When Cs3KAuCl3 in P4/mmm is calculated with DFT (r2SCAN), the V/N is 41.9 A^3/atom.
We ran GAM on Ni2AuSn in Fm-3m and found that its lowest optical-branch frequency at the BZ center (negative for an imaginary mode) is 142.5 cm^-1.
When ZnSe in Cm is calculated with hybrid DFT (HSE06), the calculated energy gap is 2.36 eV. When ZnSe (F-43m) is measured, the band gap is 2.8 eV (0 K).
When AuCu2In in P4/mmm (on the lattice of AuAg2In) is calculated with DFT (r2SCAN), the mean NN distance is 2.910 Å and the average distance from the Cu site to its 12 nearest neighbors is 2.964 Å.
When BaSrY4O8 in F-43m is calculated with GAM, the average high-frequency dielectric constant is 3.731, the directionally averaged long-wavelength refractive index is 1.932 and the extraordinary minus ordinary refractive index is 0.000.
When FeIr4Ge3 in P4/mmm is calculated with PET-OMat-S (machine-learned potential), the enthalpy of formation is 0.01 eV/atom.
When SrCaTi2N4 in P4mm is calculated with r²SCAN0, the calculated energy gap is 2.96 eV.
When Co2FeSi in Fm-3m (-3.6% uniaxial strain along [001], other dimensions held) is calculated with OFR2, the magnetic moment per atom is 1.38 μB/atom. Experiment gives unstrained Co2FeSi (L2_1 Heusler, Fm-3m) a saturation moment per atom of 1.5 μB.
We ran PET-OMat-S (machine-learned potential) on AuInTe4 in C2/m (+1.5% biaxial strain in the (001) plane) and found that its strain-induced change in total energy is 2.141 meV/atom and its average in-plane stress (tensile positive) is 0.750 GPa.
We ran DFT (PBEsol) on OsTlOCl4 in C2/m (+3% biaxial strain in the (100) plane) and found that its DOS within ~0.2 eV of E_F is 0.565 states/eV per atom.
We ran DFT (r2SCAN) on ZrTi2InB in P4/mmm and found that its V/N is 17.5 A^3/atom.
We ran DFT (PBEsol) on AgAuIn4 in P4/mmm and found that its bulk elastic modulus is 61 GPa.
We ran DFT (r2SCAN) on Cs2Sr2PBi in P4mm (+1.5% biaxial strain in the (100) plane) (remark: without LO-TO splitting) and found that its highest-frequency Γ mode without LO–TO splitting is 180 cm^-1.
When Ag2InGaF6 in C2/m (on the lattice of Ag2AuGaF6) is calculated with hybrid DFT (HSE06), the calculated minimum vertical band gap is 2.738 eV.
When Y2PtZn in Amm2 is calculated with r²SCAN+SOC, the calculated energy gap is 0.00 eV.
We ran DFT (r2SCAN) on CsRb5C2O6F2 in Pm (remark: doubtful) and found that its hole effective mass (harmonic mean over directions) is 4.973 m₀.
When ScGa2AlN4 in I-4 is calculated with DFT (r2SCAN), the lowest optical-branch frequency at the BZ center (negative for an imaginary mode) is 209.7 cm^-1, the average high-frequency dielectric constant is 5.495, the directionally averaged long-wavelength refractive index is 2.344 and the extraordinary minus ordinary refractive index is 0.007.
We ran MACE-MPA-0 (machine-learned potential) on SrPdNiZn in R3m (remark: without LO-TO splitting) and found that its highest-frequency Γ mode without LO–TO splitting is 186 cm^-1.
We ran hybrid DFT (HSE06) on LaPtZn2 in R3m and found that its calculated energy gap is 0.00 eV.
When Mo3Co in Pm-3n is calculated with DFT (r2SCAN), the DOS within ~0.2 eV of E_F is 0.825 states/eV per atom, the near-E_F spin polarization is -26.35 % and the largest local spin magnetic moment μ_spin is 1.690 μB.
We ran hybrid DFT (HSE06) on MgIrZn2 in I4/mmm and found that its V/N is 14.5 A^3/atom.
When SrAg2GaGe in Imm2 (on the lattice of SrZn2GaGe) is calculated with DFT (r2SCAN), the calculated energy gap is 0.00 eV.
We ran DFT (PBEsol) on Si3C in C2/m (-1.5% biaxial strain in the (001) plane) and found that its maximum first-shell bond length around silicon is 2.623 Å.
When TaVMo2 in C2/m is calculated with DFT (r2SCAN), the electrical resistivity at 300 K is 7.8 μΩ cm.